Computed values

CsLiSnBr4Cl2 (C2)
functional: r2SCAN meta-GGA
volume: 36 Å³/atom

ordered Mg0.25Cd0.75O (P-43m)
functional: rMGGAC
calculated band gap: 1.0 eV

CrAlH6 (R-3)
functional: HSE06+BSE
binding energy of the lowest direct exciton: 1.443 eV

CaKP (P4/nmm)
functional: PET-MAD-S 1.6 (machine-learned potential)
bulk modulus: 34 GPa